First-principles data

* In12Sb10S3 (R3, #146), temperature: 300: Boltzmann equation in PET-MAD, on a structure that the potential relaxed and DFT didn't mean lattice thermal conductivity at 300 K by the Boltzmann equation in a learned potential 3.88 W/(m K), lattice thermal conductivity in its best direction at 300 K by the Boltzmann equation in a learned potential 3.90 W/(m K), lattice thermal conductivity in its worst direction at 300 K by the Boltzmann equation in a learned potential 3.87 W/(m K), ratio of the best direction's lattice thermal conductivity to the worst's at 300 K by the Boltzmann equation in a learned potential 1.01, mean lattice thermal conductivity with one isotope of each element at 300 K by the Boltzmann equation in a learned potential 3.89 W/(m K), mean width of the phonons, as a share of their frequency, at 300 K by the Boltzmann equation in a learned potential 1.43 %
* Pd2SeI2 (P41212), temperature: 300: Boltzmann equation in PET-MAD, on a structure that the potential relaxed and DFT didn't mean lattice thermal conductivity at 300 K by the Boltzmann equation in a learned potential 0.49 W/(m K), lattice thermal conductivity in its best direction at 300 K by the Boltzmann equation in a learned potential 0.52 W/(m K), lattice thermal conductivity in its worst direction at 300 K by the Boltzmann equation in a learned potential 0.43 W/(m K), ratio of the best direction's lattice thermal conductivity to the worst's at 300 K by the Boltzmann equation in a learned potential 1.22, mean lattice thermal conductivity with one isotope of each element at 300 K by the Boltzmann equation in a learned potential 0.50 W/(m K), mean width of the phonons, as a share of their frequency, at 300 K by the Boltzmann equation in a learned potential 4.52 %
* La2O3 (P-3m1), temperature: 300: Boltzmann equation in PET-MAD, on a structure that the potential relaxed and DFT didn't mean lattice thermal conductivity at 300 K by the Boltzmann equation in a learned potential 3.29 W/(m K), lattice thermal conductivity in its best direction at 300 K by the Boltzmann equation in a learned potential 3.47 W/(m K), lattice thermal conductivity in its worst direction at 300 K by the Boltzmann equation in a learned potential 2.95 W/(m K), ratio of the best direction's lattice thermal conductivity to the worst's at 300 K by the Boltzmann equation in a learned potential 1.18, mean lattice thermal conductivity with one isotope of each element at 300 K by the Boltzmann equation in a learned potential 3.30 W/(m K), mean width of the phonons, as a share of their frequency, at 300 K by the Boltzmann equation in a learned potential 4.46 %
* Sc2Al4WO12 (R-3, #148), temperature: 300: Boltzmann equation in PET-MAD, on a structure that the potential relaxed and DFT didn't mean lattice thermal conductivity at 300 K by the Boltzmann equation in a learned potential 6.66 W/(m K), lattice thermal conductivity in its best direction at 300 K by the Boltzmann equation in a learned potential 7.07 W/(m K), lattice thermal conductivity in its worst direction at 300 K by the Boltzmann equation in a learned potential 5.84 W/(m K), ratio of the best direction's lattice thermal conductivity to the worst's at 300 K by the Boltzmann equation in a learned potential 1.21, mean lattice thermal conductivity with one isotope of each element at 300 K by the Boltzmann equation in a learned potential 6.67 W/(m K), mean width of the phonons, as a share of their frequency, at 300 K by the Boltzmann equation in a learned potential 1.72 %
* CuO (P4_2/m, #84), temperature: 300, grain: 50: Boltzmann equation in PET-OMat, on a structure that the potential relaxed and DFT didn't (remark: without scattering by spins) mean lattice thermal conductivity at 300 K by the Boltzmann equation in a learned potential 9.38 W/(m K), lattice thermal conductivity in its best direction at 300 K by the Boltzmann equation in a learned potential 9.45 W/(m K), lattice thermal conductivity in its worst direction at 300 K by the Boltzmann equation in a learned potential 9.25 W/(m K), ratio of the best direction's lattice thermal conductivity to the worst's at 300 K by the Boltzmann equation in a learned potential 1.02, mean lattice thermal conductivity with one isotope of each element at 300 K by the Boltzmann equation in a learned potential 9.49 W/(m K), lattice thermal conductivity along a at 300 K by the Boltzmann equation in a learned potential 9.45 W/(m K); vs experimental value: CuO (C2/c): thermal conductivity = 17.65 W/(m K) (300 K)
* Lu2MoO6 (P2/c, #13), temperature: 300: Boltzmann equation in PET-MAD, on a structure that the potential relaxed and DFT didn't mean lattice thermal conductivity at 300 K by the Boltzmann equation in a learned potential 3.43 W/(m K), mean lattice thermal conductivity with one isotope of each element at 300 K by the Boltzmann equation in a learned potential 3.44 W/(m K), mean width of the phonons, as a share of their frequency, at 300 K by the Boltzmann equation in a learned potential 2.30 %, share of the lattice thermal conductivity that is tunnelling between modes at 300 K by the Boltzmann equation in a learned potential 13.42 %, share of the heat-carrying phonons' scattering that is by four-phonon collisions at 300 K by the Boltzmann equation in a learned potential 4.3 %, free path beyond which half of the heat is carried at 300 K by the Boltzmann equation in a learned potential 35.5 nm
* CaCo2O4 (P2_1/m, #11), temperature: 300: Boltzmann equation in PET-MAD, on a structure that the potential relaxed and DFT didn't mean lattice thermal conductivity at 300 K by the Boltzmann equation in a learned potential 27.02 W/(m K), lattice thermal conductivity in its best direction at 300 K by the Boltzmann equation in a learned potential 35.50 W/(m K), lattice thermal conductivity in its worst direction at 300 K by the Boltzmann equation in a learned potential 13.36 W/(m K), ratio of the best direction's lattice thermal conductivity to the worst's at 300 K by the Boltzmann equation in a learned potential 2.66, mean lattice thermal conductivity with one isotope of each element at 300 K by the Boltzmann equation in a learned potential 27.42 W/(m K), mean width of the phonons, as a share of their frequency, at 300 K by the Boltzmann equation in a learned potential 0.50 %
* CaSnO3 (Cmcm, #63), temperature: 300: Boltzmann equation in PET-MAD, on a structure that the potential relaxed and DFT didn't mean lattice thermal conductivity at 300 K by the Boltzmann equation in a learned potential 13.63 W/(m K), lattice thermal conductivity in its best direction at 300 K by the Boltzmann equation in a learned potential 19.01 W/(m K), lattice thermal conductivity in its worst direction at 300 K by the Boltzmann equation in a learned potential 8.77 W/(m K), ratio of the best direction's lattice thermal conductivity to the worst's at 300 K by the Boltzmann equation in a learned potential 2.17, mean lattice thermal conductivity with one isotope of each element at 300 K by the Boltzmann equation in a learned potential 13.89 W/(m K), mean width of the phonons, as a share of their frequency, at 300 K by the Boltzmann equation in a learned potential 1.44 %; vs experimental value: CaSnO3 (Pnma): thermal conductivity = 0.0302 W/(cm K), or 3.02 W/(m K) (317.9 K, specimen density 5.08 g/cm3, 0.57% water absorption, second run)
* BiAu3O6 (C2/m, #12), temperature: 300: Boltzmann equation in PET-MAD, on a structure that the potential relaxed and DFT didn't mean lattice thermal conductivity at 300 K by the Boltzmann equation in a learned potential 4.92 W/(m K), lattice thermal conductivity in its best direction at 300 K by the Boltzmann equation in a learned potential 6.68 W/(m K), lattice thermal conductivity in its worst direction at 300 K by the Boltzmann equation in a learned potential 1.57 W/(m K), ratio of the best direction's lattice thermal conductivity to the worst's at 300 K by the Boltzmann equation in a learned potential 4.26, mean lattice thermal conductivity with one isotope of each element at 300 K by the Boltzmann equation in a learned potential 4.93 W/(m K), mean width of the phonons, as a share of their frequency, at 300 K by the Boltzmann equation in a learned potential 3.20 %
* CaTiPd2Bi2 (I-42d), temperature: 300: Boltzmann equation in PET-MAD, on a structure that the potential relaxed and DFT didn't mean lattice thermal conductivity at 300 K by the Boltzmann equation in a learned potential 2.60 W/(m K), lattice thermal conductivity in its best direction at 300 K by the Boltzmann equation in a learned potential 2.64 W/(m K), lattice thermal conductivity in its worst direction at 300 K by the Boltzmann equation in a learned potential 2.50 W/(m K), ratio of the best direction's lattice thermal conductivity to the worst's at 300 K by the Boltzmann equation in a learned potential 1.06, mean lattice thermal conductivity with one isotope of each element at 300 K by the Boltzmann equation in a learned potential 2.61 W/(m K), mean width of the phonons, as a share of their frequency, at 300 K by the Boltzmann equation in a learned potential 1.20 %
* Nd4Hf3O12 (R-3, #148), temperature: 300: Boltzmann equation in PET-OMat, on a structure that the potential relaxed and DFT didn't mean lattice thermal conductivity at 300 K by the Boltzmann equation in a learned potential 2.37 W/(m K), lattice thermal conductivity in its best direction at 300 K by the Boltzmann equation in a learned potential 2.72 W/(m K), lattice thermal conductivity in its worst direction at 300 K by the Boltzmann equation in a learned potential 1.66 W/(m K), ratio of the best direction's lattice thermal conductivity to the worst's at 300 K by the Boltzmann equation in a learned potential 1.64, mean lattice thermal conductivity with one isotope of each element at 300 K by the Boltzmann equation in a learned potential 2.37 W/(m K), mean width of the phonons, as a share of their frequency, at 300 K by the Boltzmann equation in a learned potential 4.14 %
* Mg2HgCdS4 (P-4m2, #115), temperature: 300: Boltzmann equation in PET-MAD, on a structure that the potential relaxed and DFT didn't mean lattice thermal conductivity at 300 K by the Boltzmann equation in a learned potential 3.70 W/(m K), mean lattice thermal conductivity with one isotope of each element at 300 K by the Boltzmann equation in a learned potential 3.79 W/(m K), mean width of the phonons, as a share of their frequency, at 300 K by the Boltzmann equation in a learned potential 2.57 %, share of the lattice thermal conductivity that is tunnelling between modes at 300 K by the Boltzmann equation in a learned potential 3.16 %, share of the heat-carrying phonons' scattering that is by four-phonon collisions at 300 K by the Boltzmann equation in a learned potential 15.5 %, free path beyond which half of the heat is carried at 300 K by the Boltzmann equation in a learned potential 14.7 nm
* Co2Ga2GeO8 (C2/m, #12), temperature: 300: Boltzmann equation in PET-MAD, on a structure that the potential relaxed and DFT didn't mean lattice thermal conductivity at 300 K by the Boltzmann equation in a learned potential 22.89 W/(m K), lattice thermal conductivity in its best direction at 300 K by the Boltzmann equation in a learned potential 38.53 W/(m K), lattice thermal conductivity in its worst direction at 300 K by the Boltzmann equation in a learned potential 11.37 W/(m K), ratio of the best direction's lattice thermal conductivity to the worst's at 300 K by the Boltzmann equation in a learned potential 3.39, mean lattice thermal conductivity with one isotope of each element at 300 K by the Boltzmann equation in a learned potential 23.25 W/(m K), mean width of the phonons, as a share of their frequency, at 300 K by the Boltzmann equation in a learned potential 0.90 %
* MgGa3GeN5 (C222_1, #20), temperature: 300: Boltzmann equation in PET-MAD, on a structure that the potential relaxed and DFT didn't mean lattice thermal conductivity at 300 K by the Boltzmann equation in a learned potential 87.49 W/(m K), lattice thermal conductivity in its best direction at 300 K by the Boltzmann equation in a learned potential 94.80 W/(m K), lattice thermal conductivity in its worst direction at 300 K by the Boltzmann equation in a learned potential 76.63 W/(m K), ratio of the best direction's lattice thermal conductivity to the worst's at 300 K by the Boltzmann equation in a learned potential 1.24, mean lattice thermal conductivity with one isotope of each element at 300 K by the Boltzmann equation in a learned potential 96.73 W/(m K), mean width of the phonons, as a share of their frequency, at 300 K by the Boltzmann equation in a learned potential 0.34 %
* HfIrAs (F-43m, #216), temperature: 300: Boltzmann equation in PET-MAD, on a structure that the potential relaxed and DFT didn't mean lattice thermal conductivity at 300 K by the Boltzmann equation in a learned potential 10.96 W/(m K), lattice thermal conductivity in its best direction at 300 K by the Boltzmann equation in a learned potential 10.96 W/(m K), lattice thermal conductivity in its worst direction at 300 K by the Boltzmann equation in a learned potential 10.96 W/(m K), ratio of the best direction's lattice thermal conductivity to the worst's at 300 K by the Boltzmann equation in a learned potential 1.00, mean lattice thermal conductivity with one isotope of each element at 300 K by the Boltzmann equation in a learned potential 11.02 W/(m K), mean width of the phonons, as a share of their frequency, at 300 K by the Boltzmann equation in a learned potential 0.63 %
* CsBaVO4 (P2_12_12_1, #19), temperature: 300: Boltzmann equation in PET-MAD, on a structure that the potential relaxed and DFT didn't mean lattice thermal conductivity at 300 K by the Boltzmann equation in a learned potential 0.70 W/(m K), lattice thermal conductivity in its best direction at 300 K by the Boltzmann equation in a learned potential 0.87 W/(m K), lattice thermal conductivity in its worst direction at 300 K by the Boltzmann equation in a learned potential 0.57 W/(m K), ratio of the best direction's lattice thermal conductivity to the worst's at 300 K by the Boltzmann equation in a learned potential 1.51, mean lattice thermal conductivity with one isotope of each element at 300 K by the Boltzmann equation in a learned potential 0.71 W/(m K), mean width of the phonons, as a share of their frequency, at 300 K by the Boltzmann equation in a learned potential 5.54 %